{"compound": "amorphous indium gallium zinc oxide with an atomic ratio of In:Ga:Zn = 1:1:4", "system": "Zn atom (bonded to 4 O; 2.40 Å from the defect) at interstitial H (charge +1; as a hydroxyl; nearest metals Zn at 2.3 Å, Zn at 2.4 Å, Zn at 2.4 Å, In at 2.5 Å and Zn at 2.6 Å)", "method": "LAK on r2SCAN geometries", "remark": "such values missed their lab check; a learned potential made the glass; includes a lasting rearrangement of the glass", "⁶⁷Zn NMR quadrupolar coupling parameter C_Q [MHz]": 21.4}
{"compound": "amorphous indium gallium zinc oxide with an atomic ratio of In:Ga:Zn = 2:1:2", "system": "Zn atom (bonded to 5 O; 3.98 Å from the defect) at an O vacancy (charge 0; the missing O was bonded to 2 In, 1 Ga and 1 Zn; nearest metals Zn at 1.5 Å, In at 1.9 Å, Ga at 2.5 Å, In at 2.6 Å and Zn at 3.1 Å)", "method": "HSE06 on r2SCAN geometries", "remark": "such values missed their lab check; a learned potential made the glass", "⁶⁷Zn NMR quadrupolar coupling parameter C_Q [MHz]": 14.5}
{"compound": "amorphous InGaZnO4 of low density (4.75 g/cm³)", "system": "Zn atom (bonded to 4 O; 3.73 Å from the defect) at interstitial H (charge -1; as H on metal; nearest metals In at 1.7 Å, Ga at 2.8 Å, Ga at 3.5 Å and Zn at 3.7 Å)", "method": "r²SCAN", "remark": "such values missed their lab check; a learned potential made the glass; usually not the lowest form at this charge", "⁶⁷Zn NMR quadrupolar coupling parameter C_Q [MHz]": 43.9, "η (EFG)": 0.56}
{"compound": "amorphous In-Ga-Zn oxide (In:Ga:Zn = 1:1:2)", "system": "Zn atom (bonded to 5 O at 1.92 to 2.33 Å), defect-free, quenched sample 3", "method": "HSE06 on r2SCAN geometries", "remark": "such values missed their lab check; a learned potential made the glass", "⁶⁷Zn NMR quadrupolar coupling parameter C_Q [MHz]": -38.1}